DFT results

| crystal | symmetry | system | theory | remark | density of states within about 0.4 eV of the Fermi energy [states/eV per atom] |
|---|---|---|---|---|---|
| trigonal SnIn4Ag3 | P3m1, #156 | Sb dopant on a Sn site, 1 in every 4 substituted | mBEEF | doubtful: the cells may differ in a second way, such as a distortion that only some of them made, so their differences needn't come from the stated change | 0.366 |
| rhombohedral Ti5C3P2 | R-3m, #166 | neutral C monovacancy (site 1 of 2), 40-atom supercell | r²SCAN | - | 0.413 |
| FeAl6Si2 | P-62m | Ge substituting for Si, 1 in 6 | OFR2 | - | 0.368 |
| orthorhombic ZnRhSr | Pnma, #62 | - | r²SCAN | - | 0.455 |
| trigonal AlWNbC | P-3m1, #164 | neutral Al on the C site (next to 6 W), 32-atom supercell | MS1 | - | 0.383 |
| orthorhombic Ga3N2P | Imm2, #44 | Te dopant on a P site, 1 in every 5 substituted | PBEsol | - | 0.104 |
| PtNi5Sn2 | I4/mmm | Ge substituting for Sn, 1 in 8 | PBEsol | - | 0.732 |
| V2Ru | I4/mmm | neutral B interstitial, 27-atom cell | r²SCAN | - | 0.801 |
| HfTaGe | I4/mmm | - | optB88-vdW | - | 0.480 |
| L12 zirconium trialuminide | Pm-3m, #221 | neutral Zr monovacancy, 32-atom supercell | HSE06 | - | 0.280 |
| tetragonal YLa2Mg | P4mm, #99 | neutral La monovacancy (next to 8 La and 4 Mg), 32-atom supercell | r²SCAN | - | 1.188 |
| orthorhombic Rh3Ir5 | Cmmm, #65 | Pt dopant on a Rh site (next to 10 Ir and 2 Rh), 1 in every 12 substituted | HSE06 | - | 0.831 |
| tetragonal AlCoIrTi | P4mm, #99 | Cu dopant on an Ir site, 1 in every 8 substituted | rVV10 | - | 0.716 |
| monoclinic PtRh2YB | P2/m, #10 | Hf dopant on an Y site, 1 in every 6 substituted | PBEsol | - | 0.325 |
| monoclinic Ti2Hf3C5 | C2/m, #12 | - | HSE06 | - | 0.102 |
| hexagonal Sn3Nb2Zr3 | P6_3/mcm, #193 | neutral Sn self-interstitial, 32-atom supercell | LDA | - | 0.599 |